HSE06 (partly with r2SCAN force constants) + T-matrix and Boltzmann transport run on C in Fd-3m, interstitial Cu, charge -2, 1 unpaired electron, no free-carrier scattering, 1e20 defects/cm³ (remark: the same calculation in r2SCAN missed its lab check on dopants that give free carriers; leaves out scattering by the defect's spin or reorientation; from a small supercell, whose images affect the defect strongly) finished: mean phonon-defect scattering rate from the force-constant change alone (4 THz) = 1.6 ns⁻¹, mean phonon-defect scattering rate from the force-constant change alone (6 THz) = 9.9 ns⁻¹, mean phonon-defect scattering rate from the force-constant change alone (8 THz) = 43 ns⁻¹, mean phonon-defect scattering rate from the force-constant change alone (12 THz) = 200 ns⁻¹, mean phonon-defect scattering rate from the force-constant change alone (16 THz) = 260 ns⁻¹, mean phonon-defect scattering rate from the force-constant change alone (24 THz) = 190 ns⁻¹
r2SCAN + T-matrix and Boltzmann transport run on alpha-Ga2O3 in R-3c, Mn on Ga's site, charge +1, 3 unpaired electrons, no free-carrier scattering, 1e20 defects/cm³ (remark: this method missed its lab check on dopants that give free carriers; the defect's scattering is probably a little low; leaves out scattering by the defect's spin or reorientation) finished: mean phonon-defect scattering rate from the force-constant change alone (1.5 THz) = 0.26 ns⁻¹, mean phonon-defect scattering rate from the force-constant change alone (2 THz) = 0.99 ns⁻¹, mean phonon-defect scattering rate from the force-constant change alone (3 THz) = 8.2 ns⁻¹, mean phonon-defect scattering rate from the force-constant change alone (4 THz) = 37 ns⁻¹, mean phonon-defect scattering rate from the force-constant change alone (6 THz) = 24 ns⁻¹, mean phonon-defect scattering rate from the force-constant change alone (8 THz) = 48 ns⁻¹
r2SCAN + T-matrix and Boltzmann transport run on zincblende GeSi in F4̄3m, no. 216, Cr replacing Ge, ordered structure, charge state -1, 3 unpaired electrons, free-carrier scattering neglected, defect concentration 1 × 10²⁰ cm⁻³ (remark: this method missed its lab check on dopants that give free carriers; leaves out scattering by the defect's spin or reorientation; rough, as its electronic state depends on the k-points; the real, disordered material conducts heat much less well) finished: mean phonon-defect scattering rate from the force-constant change alone (0.5 THz) = 2.1 ns⁻¹, mean phonon-defect scattering rate from the force-constant change alone (1 THz) = 770 ns⁻¹, mean phonon-defect scattering rate from the force-constant change alone (1.5 THz) = 78 ns⁻¹, mean phonon-defect scattering rate from the force-constant change alone (2 THz) = 43 ns⁻¹, mean phonon-defect scattering rate from the force-constant change alone (3 THz) = 100 ns⁻¹, mean phonon-defect scattering rate from the force-constant change alone (4 THz) = 78 ns⁻¹
HSE06 (partly with r2SCAN force constants) + T-matrix and Boltzmann transport run on rutile stannic oxide, As replacing O, 1E20 defects/cm3 of charge +3, As shifted off its lattice site (interstitial-like, adjacent vacancy), phonon scattering by carriers not included (remark: the same calculation in r2SCAN missed its lab check on dopants that give free carriers; the defect's scattering is probably a little low) finished: mean phonon-defect scattering rate from the force-constant change alone (1.5 THz) = 12 ns⁻¹, mean phonon-defect scattering rate from the force-constant change alone (2 THz) = 100 ns⁻¹, mean phonon-defect scattering rate from the force-constant change alone (3 THz) = 190 ns⁻¹, mean phonon-defect scattering rate from the force-constant change alone (4 THz) = 150 ns⁻¹, mean phonon-defect scattering rate from the force-constant change alone (6 THz) = 170 ns⁻¹, mean phonon-defect scattering rate from the force-constant change alone (8 THz) = 180 ns⁻¹
PBEsol (partly with r2SCAN force constants) + T-matrix and Boltzmann transport run on 3C-SiC in F-43m, Fe on C's site, charge +3, 3 unpaired electrons, Fe relaxed off the site, like an interstitial beside a vacancy, no free-carrier scattering, 1e20 defects/cm³ (remark: the same calculation in r2SCAN missed its lab check on dopants that give free carriers; the defect's scattering is probably a little low; leaves out scattering by the defect's spin or reorientation; from a small supercell, whose images affect the defect strongly) finished: mean phonon-defect scattering rate from the force-constant change alone (2 THz) = 0.64 ns⁻¹, mean phonon-defect scattering rate from the force-constant change alone (3 THz) = 4.9 ns⁻¹, mean phonon-defect scattering rate from the force-constant change alone (4 THz) = 37 ns⁻¹, mean phonon-defect scattering rate from the force-constant change alone (6 THz) = 130 ns⁻¹, mean phonon-defect scattering rate from the force-constant change alone (8 THz) = 170 ns⁻¹, mean phonon-defect scattering rate from the force-constant change alone (12 THz) = 190 ns⁻¹
PBEsol (partly with r2SCAN force constants) + T-matrix and Boltzmann transport run on zinc-blende InAs in F-43m, Cd on In's site, charge -1, no free-carrier scattering, 1e20 defects/cm³ (remark: the same calculation in r2SCAN missed its lab check on dopants that give free carriers; the defect's scattering is probably a little low; the host's gap nearly or wholly closes in this functional) finished: mean phonon-defect scattering rate from the force-constant change alone (0.5 THz) = 0.020 ns⁻¹, mean phonon-defect scattering rate from the force-constant change alone (1 THz) = 1.5 ns⁻¹, mean phonon-defect scattering rate from the force-constant change alone (1.5 THz) = 21 ns⁻¹, mean phonon-defect scattering rate from the force-constant change alone (2 THz) = 23 ns⁻¹